{"formula": "EuCoGe3", "sg": "I4mm, #107", "case": "Sb substituting for Ge (6-fold site), on 1 of 15 sublattice sites", "xc": "HSE06 hybrid DFT", "near-Fermi-level density of states (DOS, window half-width ≈ 0.4 eV) [states/eV per atom]": 0.303, "spin polarization P close to the Fermi level [%]": 11.77, "cell spin magnetic moment [Bohr magnetons]": 34.35, "maximum spin magnetic moment on a single atom [Bohr magnetons]": 6.894}
{"formula": "FePd2O6", "case": "Co substituting for Pd in a sheet, on 1 of 8 sublattice sites", "xc": "GGA-PBEsol", "near-Fermi-level density of states (DOS, window half-width ≈ 0.4 eV) [states/eV per atom]": 0.399, "spin polarization P close to the Fermi level [%]": -94.67, "cell spin magnetic moment [Bohr magnetons]": 9, "maximum spin magnetic moment on a single atom [Bohr magnetons]": 1.754}
{"formula": "Ni2AuSe3", "sg": "P-3m1, #164", "xc": "GGA-PBEsol", "near-Fermi-level density of states (DOS, window half-width ≈ 0.4 eV) [states/eV per atom]": 0.401}
{"formula": "Y4ScS5", "sg": "I4/mmm", "case": "neutral S vacancy (next to 6 Y), 50-atom cell", "xc": "HISS", "near-Fermi-level density of states (DOS, window half-width ≈ 0.4 eV) [states/eV per atom]": 0.398}
{"formula": "NbPd6Cu", "sg": "P4/mmm, #123", "case": "neutral missing Pd atom (next to 4 Nb and 8 Pd), 32-atom host supercell", "xc": "rev-vdW-DF2", "near-Fermi-level density of states (DOS, window half-width ≈ 0.4 eV) [states/eV per atom]": 0.728}
{"formula": "Rh5Ge3", "sg": "Pbam, #55", "xc": "GGA-PBEsol", "near-Fermi-level density of states (DOS, window half-width ≈ 0.4 eV) [states/eV per atom]": 0.536}
{"formula": "TaVMoRu", "sg": "P4mm", "case": "Re substituting for Mo, 1 in 8", "xc": "HSE06 hybrid DFT", "near-Fermi-level density of states (DOS, window half-width ≈ 0.4 eV) [states/eV per atom]": 0.327}
{"formula": "CoIn6", "sg": "P4/mmm, #123", "case": "Zn substituting for In (site 1 of 3), on 1 of 24 sublattice sites", "xc": "HSE06 hybrid DFT", "near-Fermi-level density of states (DOS, window half-width ≈ 0.4 eV) [states/eV per atom]": 0.474}
{"formula": "SrMg11Ni", "sg": "C2/m, #12", "xc": "r²SCAN+rVV10", "near-Fermi-level density of states (DOS, window half-width ≈ 0.4 eV) [states/eV per atom]": 0.514}
{"formula": "LaCo2", "sg": "P6/mmm, #191", "case": "Lu substituting for La, on 1 of 8 sublattice sites", "xc": "GGA-PBEsol", "near-Fermi-level density of states (DOS, window half-width ≈ 0.4 eV) [states/eV per atom]": 1.077, "spin polarization P close to the Fermi level [%]": -47.94, "cell spin magnetic moment [Bohr magnetons]": 10.22, "maximum spin magnetic moment on a single atom [Bohr magnetons]": 0.759}
{"formula": "Pd5In2Ge", "sg": "Pbam, #55", "xc": "r²SCAN+SOC", "near-Fermi-level density of states (DOS, window half-width ≈ 0.4 eV) [states/eV per atom]": 0.354}
{"formula": "ordered Hf3In0.75Ga0.25", "sg": "P4/mmm, #123", "case": "Nb substituting for Hf (site 1 of 5), on 1 of 24 sublattice sites", "xc": "r2SCAN meta-GGA", "near-Fermi-level density of states (DOS, window half-width ≈ 0.4 eV) [states/eV per atom]": 0.789}
{"formula": "BaMgAuSiGe", "sg": "C222_1, #20", "xc": "GGA-PBEsol", "remark": "doubtful: it relaxed to a cell whose proportions differ from the given one's by over 8%", "near-Fermi-level density of states (DOS, window half-width ≈ 0.4 eV) [states/eV per atom]": 0.279, "ΔE_mix vs. I-4m2 BaMgAuSi2 and I-4m2 BaMgAuGe2 [meV atom⁻¹]": -0.894}
{"formula": "Ti5Se4", "sg": "I4/m, #87", "xc": "HSE06 hybrid DFT", "near-Fermi-level density of states (DOS, window half-width ≈ 0.4 eV) [states/eV per atom]": 0.530}
{"formula": "La4CuZn", "sg": "P4/mmm, #123", "case": "neutral antisite La on the Cu sublattice, 24-atom host supercell", "xc": "r²SCAN+SOC", "near-Fermi-level density of states (DOS, window half-width ≈ 0.4 eV) [states/eV per atom]": 1.122}
{"formula": "Au3In", "sg": "Pm-3m", "xc": "DFT-LDA", "remark": "doubtful", "near-Fermi-level density of states (DOS, window half-width ≈ 0.4 eV) [states/eV per atom]": 0.355}